DFT results

[r2SCAN meta-GGA] cubic GaPt2Zr [Fm-3m]: average atomic basin volume of platinum from Bader analysis = 21.1 Å^3, average atomic basin volume of zirconium from Bader analysis = 12.1 Å^3, average atomic basin volume of gallium from Bader analysis = 13.0 Å^3